1. stack of orthorhombic Hf0.5Zr0.5O2 between TiN(111) electrodes: LAK (remark: one small model of the interface) interfacial electron transfer into the electrode per unit area (Bader charge analysis) -6.11 per nm²
2. Br2 on Si(100)(2×1) with a single OH and a single H on each dimer, the OH groups aligned on one side of the row, adsorbed without dissociation, 0.85/nm²: rev-vdW-DF2//r²SCAN+rVV10 (remark: not checked against measurements; at best metastable, as a reacted form is lower in r2SCAN+rVV10) ΔE_ads (negative means binding) -0.49 eV
3. low-density amorphous InGaZnO4 (5.53 g/cm³), In atom (bonded to 5 O; to 6 O without the defect; 2.58 Å from the defect) at an O vacancy holding one H (charge -1; as H on metal; the missing O was bonded to 2 In, 1 Ga and 1 Zn; nearest metals Zn at 1.9 Å, Ga at 2.0 Å, In at 2.6 Å, In at 2.8 Å and Ga at 3.2 Å): HSE06 on r²SCAN geometries (remark: such values missed their lab check, which had only other elements; a learned potential made the glass; metals trap two of the electrons, and in HSE06 such forms are almost never as stable as charge +1) quadrupole coupling constant C_Q of ¹¹⁵In 248 MHz
4. Ru(0001) with adsorbed CCHCHC(CH)CHC: rev-vdW-DF2 (remark: this method missed its lab check) ΔEf [CH4(g)/H2(g) reference] 6.12 eV
5. free pair of neutral cobalt and lanthanum atoms, lowest state found, head-on (180° c.m. scattering), c.m. energies: scalar-relativistic ωB97M-V (remark: not checked against measurements) turning-point distance for a collision energy of 1000 eV 0.629 angstrom, turning-point distance for a collision energy of 3000 eV 0.4519 angstrom
6. β-Si3N4(0001) with 6.0 NH2 and 6.0 NH per nm², reaction N-ZrCl3* + NH3 → N-ZrCl2(NH2)* + HCl (co-reactant's ligand exchange; following N-H* + ZrCl4 → N-ZrCl3* + HCl; the grafted Zr is bonded to one N and three NH2 of the surface), 1.50 nm² cell: r²SCAN+rVV10 (remark: the saddle may be that of another motion) difference in zero-point energy between the transition state and the adsorbed state -0.15 eV, ZPE contribution to the saddle-point energy relative to the separated reactants -0.08 eV
7. gas-phase dissociative ionization e⁻ + GeF4(NHMe2) → GeF3(NHMe2)⁺ + F + 2 e⁻: B2GP-PLYP-D3(BJ)//ωB97X-D3(BJ) (remark: not checked against measurements) thermochemical threshold Eth(0 K) 11.73 eV
8. a-SiO2, reaction Si-O + H2S → Si-SH + H-O of one molecule with one Si-O bond, a single 1.64 Å bond, picked for its low product energy, between the attacked Si (bound to 4 O) and the leaving O (bound to 2 Si, bond angle 128°): rev-vdW-DF2 on r²SCAN+rVV10 geometries (remark: the same calculation in r2SCAN+rVV10 missed its lab check on reaction energies; a learned potential made the glass) overall reaction energy from the free gas molecule and guest-free glass to the product (negative if downhill) 0.01 eV
9. gas-phase dissociation Ru(MeCp)H⁻ → Ru(MeCp)⁻ + H: ωB97M-V//ωB97X-D3(BJ) (remark: not checked against measurements; a ground state's spin is unsure) fragmentation energy at 0 K 3.36 eV
10. reaction MoOCl4(g) + 4/3 CH3OH(g) → Mo(s) + 1/3 CO2(g) + CO(g) + 4 HCl(g) + 2/3 H2O(g): CCSD(T) with measured sublimation enthalpies enthalpy of reaction at 298 K 0.24 eV
11. isolated Cu adatom on Cu(111) with in-surface In at a concentration of 1/4 ML: transition-state theory on RPBE with r²SCAN+rVV10's prefactor (remark: not checked against measurements; the added element's arrangement is assumed; the prefactor is assumed, and may be tenfold off) surface exchange rate per path for the adatom at 25 °C 4.4 s⁻¹, surface exchange rate per path for the adatom at 100 °C 1000 s⁻¹, surface exchange rate per path for the adatom at 250 °C 530000 s⁻¹, surface exchange rate per path for the adatom at 400 °C 1.7e+07 s⁻¹
12. Hf(OEt)4 adsorbed on bare β-Mo2N(001), coverage 0.69 per nm², intact: rev-vdW-DF2 (remark: the same calculation in r2SCAN+rVV10 missed its lab check; counts from the monomer, though the vapour can be largely dimers; the surface is metastable, as it has a lower form) ΔE_ads (negative means binding) -3.99 eV
13. second transition state in the aqueous cleavage of the Si-H bond of Si(GeH3)3-H (a cluster model of SiGe) by HF, 3 further explicit waters, etchant at 1 mol/L, associative path; at this point: Si-H breaks and H transfer: B3LYP-D4/C-PCM length of the Si–H bond to the leaving group 1.824 angstrom, magnitude of the imaginary frequency ν‡ 797 cm-1
14. 4H-SiC(0001) with all other sites capped by H, reaction SiCl2(g) → SiCl2* (addition to dangling bonds; the Si atom bridges the two sites) at two neighbouring top atoms (bare Si and bare Si), 0.98 nm² surface cell: r²SCAN+rVV10 (remark: its electronic state is in doubt) zero-point vibrational energy (ZPVE) correction to the reaction energy of the product relative to the separated reactants 0.06 eV
15. the reaction SiCl3N(CH3)2* → N(CH3)2* + SiCl3* on Si-terminated hexagonal MoSi2(10-11): harmonic transition-state theory on r²SCAN+rVV10//rev-vdW-DF2 (remark: the same calculation in rev-vdW-DF2 missed its lab check on barriers) log10(kf/s⁻¹) at 200 °C -0.1, log10(kf/s⁻¹) at 300 °C 1.8, log10(kf/s⁻¹) at 400 °C 3.2, log10 of the site-normalized backward rate constant in s⁻¹ at unit coverages, 300 °C -2.2, base-10 logarithm of the reactive sticking coefficient at 300 °C -10.1
16. amorphous HfO2 with 6.7 OH groups/nm², surface Hf atom (bonded to 6 O, and to Cl of the adsorbate; 3.2 Å below the adsorbate-free surface's top heavy atom) beside reacted SiCl4 (split into Cl3Si (on O) and Cl (on Hf)), adsorbate coverage of 0.84 per nm²: HSE06 ΔSCF on r²SCAN+rVV10 geometries (remark: its lab check passed, but had no case like this; one small patch, and a learned potential made the glass; its calibration, in a metal, may not carry over; other products may be lower; less sure for a transition metal in a compound) hafnium 4f7/2 ionisation energy referred to the adsorbate-free surface's vacuum level after calibration against a single measured line 20.85 eV
17. CuAl2 (I4/mcm, no. 140), Pt_Cu, element-rich limits at μi = μi(pure element) or where a vacancy formation energy reaches zero, other compounds neglected: optB86b-vdW on r²SCAN geometries (remark: not checked against measurements) solution energy of Pt under Cu-rich conditions, relative to bulk Pt -1.68 eV, solution energy of Pt under Al-rich conditions, relative to bulk Pt -2.16 eV
18. free-standing (112) slab of tetragonal (P42/nmc) ZrO2 with 8 cation layers, clean (1×2) slab, indexed to a 3.6 Å × 3.6 Å × 5.2 Å cell: one-shot HSE06 on r²SCAN+rVV10 orbitals and geometries (remark: this method missed its lab check; it may have no barrier to the lower form; only metastable; the k-mesh can miss a band edge) ionisation energy from the bulk band edge (face with the higher vacuum level) 7.75 eV, IE from the bulk valence band edge (lower-E_vac face) 7.43 eV
19. initially clean rutile TiO2(110) with 2.6 O atoms per nm² each replaced by 2 Cl atoms, 1.15 nm² surface cell: r²SCAN+rVV10 (remark: a rebuilt layer, which a real surface needn't reach; sensitive to the slab's thickness) vacuum potential energy step change from the unmodified surface, relative to the deep-slab potential 0.92 eV
20. bilayer of α-In2Se3-type In2S3 (fourfold side down) sliding from AbBcA BcCaB to AbBcA CaAbC stacking, anion positions in capital letters, lowest atomic plane first: optB86b-vdW (remark: not checked against measurements; rough, as the gap is nearly or fully closed; a layer's own planes slip at some shifts, so it may keep its form only by symmetry; sensitive to the choice of valence shells; a change to the β form may be easier than sliding) sliding barrier (out of AbBcA BcCaB stacking) 23.46 meV per unit cell, sliding barrier per area (out of AbBcA BcCaB stacking) 1.798 meV/Å², sliding barrier (out of AbBcA CaAbC stacking) 18.98 meV per unit cell
21. gaseous Pt(PF3)4⁻, doublet, anion of: tetrakis(trifluorophosphine)platinum: ωB97X-D3(BJ) zero-point energy 1.078 eV
22. NiAs-type NiBi (P63/mmc, no. 194): RPBE + Boltzmann transport (remark: the same calculation in r2SCAN missed its lab check) a-axis phonon-limited resistivity at 295 K 9.99 μΩ·cm, c-axis phonon-limited resistivity at 295 K 14.7 μΩ·cm, ρph,avg at 295 K (average over directions) 11.2 μΩ·cm
23. Si dangling bond (backed by two Si and one O) with added NH2 near the interface of HfO2/SiO2 on Si(001), 0.6 Å deep in Si, interface 1, top SiO2/Si(001) interface: r²SCAN (remark: one site in one model; the site was built around H, so may be tight; a lower structure may be missing; not checked against measurements) passivation reaction energy (negative if exothermic) exchanging atoms with N2 molecules and H2 molecules (Fermi level at mid-gap of Si) -2.49 eV, passivation energy with NH3, releasing 1/2 H2 (negative if exothermic, Fermi level at Si midgap) -1.50 eV
24. clean Ir(111), C atom (in CH3In; bonded to 3 H and In) of reacted InMe3 (split into CH3In (on Ir) and 2 × CH3 (on Ir)), adsorbate coverage of 0.98 per nm²: r²SCAN ΔSCF on r²SCAN+rVV10 geometries (remark: not checked against measurements; other products may be lower; a charge-transfer final state, so the main line may lie higher) C 1s core-electron binding energy shift (ΔCEBE) from C attached to 3 H and one In in gaseous Me3In, with the substrate's pre-adsorption work function φ added -0.16 eV, final-state (screening) part of the C 1s shift (relative to C bonded to 3 H and In in gaseous InMe3, after adding the adsorbate-free surface's work function) -2.02 eV
25. wurtzite AlN alloyed with Sc at 12.5% of the cation sites, stress-free, one Al42Sc6N48 SQS, homogeneous ferroelectric reversal along the path through the layered-hexagonal nonpolar reference: LDA (remark: the same calculation in r2SCAN+rVV10 missed its lab check; real films switch at far lower fields) intrinsic coercive field from the maximum slope of the switching path, forward 19.6 MV/cm, intrinsic coercive field from max. dE/dP along the path, backward switching 19.6 MV/cm
26. CaZn2Al2 (I4/mmm, no. 139), r2SCAN-optimized geometry: PBEsol + Boltzmann transport with a constant mean free path (remark: the same calculation in r2SCAN missed its lab check) 295 K Hall concentration (unsigned, from the mean Hall coefficient) 4.03 ×10²² cm⁻³, carrier Hall mobility normalised to a mean free path of 1 nm at 295 K 1.34 cm²/Vs
27. amorphous In-Ga-Zn-O (In:Ga:Zn = 2:1:2), O atom (bonded to 3 In and 1 Zn; 3.05 Å from the defect) at an O vacancy holding one H (charge -1; as H on metal; the missing O was bonded to 2 In, 1 Ga and 1 Zn; nearest metals Zn at 1.9 Å, In at 2.0 Å, In at 2.5 Å, Ga at 2.6 Å and Zn at 3.2 Å): r²SCAN (remark: such values missed their lab check; a learned potential made the glass; metals trap two of the electrons, and in HSE06 such forms are almost never as stable as charge +1) ¹⁷O C_Q 2.30 MHz, asymmetry parameter of the nuclear quadrupole interaction 0.38
28. 2H polytype of MoS2 (P63/mmc) with vanadium replacing 12.5% of the molybdenum (2.3×10²¹ dopant atoms per cm³), layered bulk, periodic dopants (q = 0), undoped r2SCAN+rVV10 cell, w/o SOC: HSE06 on r²SCAN+rVV10 geometries (remark: not checked against measurements) hole Fermi energy Ev − EF of the undoped host at equal hole density in the rigid-band approximation 0.717 eV, density of states at EF with the host bands unperturbed and EF shifted to give the same hole concentration 9.9e+21 per eV per cm³
29. TiO2/SnO2 superlattice (rutile phase, (001) stacking), 5 and 1 cation planes in turn, stress-free, space group Cmcm, the ideal rutile cell's axes a ≤ b, single domain at 0 K and fixed strain: r²SCAN+rVV10 with PBEsol's Born charges and ε∞ (remark: this method missed its lab check; the rutile cell can't hold a distortion that may lower it; undoped rutile TiO2 comes out much too soft) average static dielectric constant 189, static k value (out of plane) 261, static dielectric tensor component εaa 154, static permittivity in the b direction 154, static εr along c 261
30. a-WO3 surface (4.1 OH nm⁻²) representing the native oxide of tungsten, reaction O-H* + MoO2(acac)2 → O-MoO(OH)(acac)2* (MoO2(acac)2 = bis(acetylacetonato)dioxomolybdenum), 1.46 nm² supercell: r²SCAN+rVV10 (remark: not checked against measurements; one patch of a glass that a learned potential made) ΔE_rxn (separated reactants → adsorbed products) -0.84 eV
31. post-reaction complex of the ligand exchange Ga(CH3)3 + BH3 → GaH(CH3)2 + BH2CH3 in the gas phase, singlet state: ωB97X-D3(BJ) Ga-C internuclear distance for the bond broken in going from reactants to products 3.38 angstrom, Mayer bond index of the Ga-C bond that the reaction cleaves 0.00, B-H internuclear distance for the bond broken in going from reactants to products 1.30 angstrom, Mayer bond index of the B-H bond that the reaction cleaves 0.52, Ga–H distance (bond formed in the reaction) 1.78 angstrom, Mayer bond order (MBO) of the Ga–H bond created during the reaction 0.42
32. solid-to-gas conversion of 1/4 W4Cl16S4 into WCl4S, 2 formula units per primitive cell of the P21/c molecular crystal: r²SCAN+rVV10//rev-vdW-DF2 (remark: the same calculation in rev-vdW-DF2 missed its lab check on differences between like compounds) sublimation energy at 0 K without ZPE 86.1 kJ/mol, Δ_subH at 298 K 81.2 kJ/mol